Calculated properties

With DFT (r2SCAN), we obtain for NiAuSb2 (P-3m1) a rigidity modulus of 28 GPa and a Young modulus of 77 GPa.
Calculations on rhombohedral ZnBe3Te4 (No. 160) with DFT (r2SCAN) yield a rigidity modulus of 36 GPa and a Young modulus of 90 GPa.
With r2SCAN+rVV10, we obtain for cubic HoPtSb (No. 216) a rigidity modulus of 57 GPa and a Young modulus of 147 GPa.
Calculations on trigonal Zr2TiC3 (No. 164) with DFT (r2SCAN) yield a rigidity modulus of 172 GPa and a Young modulus of 416 GPa.
With r2SCAN+rVV10, we obtain for monoclinic YTeSe (No. 12) a rigidity modulus of 17 GPa and a Young modulus of 46 GPa.
With DFT-PBEsol, we obtain for orthorhombic Ag3TeSe4 (No. 65) a rigidity modulus of 21 GPa and a Young modulus of 58 GPa.
With DFT (r2SCAN), we obtain for hexagonal HfMoC2 (No. 194) a rigidity modulus of 210 GPa and a Young modulus of 512 GPa.
With r2SCAN+rVV10, we obtain for Hg2Sb2O7 pyrochlore a rigidity modulus of 83 GPa and a Young modulus of 215 GPa.
Calculations on triclinic BaMg3GeN4 (No. 2) with DFT (r2SCAN) yield a rigidity modulus of 75 GPa and a Young modulus of 186 GPa.
Calculations on monoclinic Sc6CN2 (No. 12) with DFT (r2SCAN) yield a rigidity modulus of 61 GPa and a Young modulus of 152 GPa.
With r2SCAN+U, we obtain for Rb17Fe5O16 (Cm) a rigidity modulus of 19 GPa and a Young modulus of 50 GPa.
Calculations on Hf2Te3 (R-3) with DFT (r2SCAN) yield a rigidity modulus of 38 GPa and a Young modulus of 94 GPa.
Calculations on hexagonal CaNi2Si (No. 194) with DFT (r2SCAN) yield a rigidity modulus of 43 GPa and a Young modulus of 112 GPa.
With DFT (r2SCAN), we obtain for monoclinic Tb3PdGe3 (No. 12) a rigidity modulus of 57 GPa and a Young modulus of 142 GPa.
With r2SCAN+rVV10, we obtain for tetragonal CaSeO4 (No. 88) a rigidity modulus of 47 GPa and a Young modulus of 120 GPa.
With r2SCAN+U, we obtain for triclinic Cu2Mg3O2(AsO4)2 (No. 2) a rigidity modulus of 38.7 GPa and a Young modulus of 97.9 GPa.
With DFT (r2SCAN), we obtain for hexagonal SmPdIn (No. 189) a rigidity modulus of 24 GPa and a Young modulus of 67 GPa.
Calculations on LaHgSn2 (P4/mmm) with DFT (r2SCAN) yield a rigidity modulus of 23 GPa and a Young modulus of 62 GPa.
With r2SCAN+rVV10, we obtain for monoclinic Zr2Se3 (No. 12) a rigidity modulus of 44 GPa and a Young modulus of 110 GPa.
Calculations on Ta3Ru4Cu (Pmmm) with DFT (r2SCAN) yield a rigidity modulus of 96 GPa and a Young modulus of 257 GPa.
With DFT (r2SCAN), we obtain for Cr3Si-type V3Pt a rigidity modulus of 113 GPa and a Young modulus of 288 GPa.
Calculations on stannite-type Cu2FeGeSe4 with DFT (r2SCAN) yield a rigidity modulus of 28 GPa and a Young modulus of 73 GPa.
Calculations on monoclinic SrHg2Sn2 (No. 12) with r2SCAN+rVV10 yield a rigidity modulus of 23 GPa and a Young modulus of 59 GPa.
Calculations on rhombohedral Mn4RhS8 (No. 160) with DFT (r2SCAN) yield a rigidity modulus of 27 GPa and a Young modulus of 72 GPa.
Calculations on orthorhombic Cu2HgSiTe2Se2 (No. 42) with r2SCAN+rVV10 yield a rigidity modulus of 23 GPa and a Young modulus of 61 GPa.
Calculations on orthorhombic ordered InAs0.25P0.75 (No. 38) with DFT (r2SCAN) yield a rigidity modulus of 33 GPa and a Young modulus of 84 GPa.
Calculations on orthorhombic Hf3ZnN (No. 63) with DFT (r2SCAN) yield a rigidity modulus of 103 GPa and a Young modulus of 254 GPa.
With r2SCAN+D4, we obtain for Y2C electride (No. 166) a rigidity modulus of 33 GPa and a Young modulus of 86 GPa.
With DFT (r2SCAN), we obtain for orthorhombic RuVO4 (No. 65) a rigidity modulus of 110 GPa and a Young modulus of 289 GPa.
Calculations on B2AsP (I-42d) with r2SCAN+rVV10 yield a rigidity modulus of 155 GPa and a Young modulus of 351 GPa.
With DFT (r2SCAN), we obtain for orthorhombic Sc3IrSi3 (No. 62) a rigidity modulus of 87 GPa and a Young modulus of 215 GPa.
Calculations on monoclinic BaMgCoN2 (No. 12) with DFT (r2SCAN) yield a rigidity modulus of 26 GPa and a Young modulus of 68 GPa.